SmCu2In (Fm-3m) | r2SCAN meta-GGA | formation energy per atom -0.4 eV per atom
BaTiNb4O13 (Cmcm) | r²SCANh | high-frequency dielectric constant ε_∞ 5.03 | minimum optical phonon frequency at q = 0 -141 1/cm | highest optical phonon frequency for q → 0 including the nonanalytic term 914 1/cm
SrGe2O3 (Cmcm) | HSE06, on the structure from r²SCAN+rVV10 | high-frequency dielectric constant (HSE06) 4.13
perovskite terbium manganite, (1 2 1) surface | r2SCAN meta-GGA | specific surface energy 1.3 J/m²
SrGa4Se7 (Pmn2_1), (0 1 0) surface | r²SCAN+rVV10 | specific surface energy 0.6 J/m²
In2Sb4S9 (P-3c1) | HSE06+D3 | computed minimum direct energy gap 0.89 eV | ρ 4.73 g cm⁻³ | energy relative to competing phases 135 meV/atom
MnPd7 (Fm-3m) | r2SCAN meta-GGA | ρ 11.12 g cm⁻³ | energy relative to competing phases -1 meV/atom | cohesion energy 4.18 eV per atom
Hf5Si3N (P63/mcm) | r2SCAN meta-GGA | root-mean-square band velocity at E_F 4.08 10⁵ m/s | unscreened plasma frequency along a 2.39 eV | plasma frequency along the b axis 2.39 eV | Drude plasma frequency for E ∥ c 3.48 eV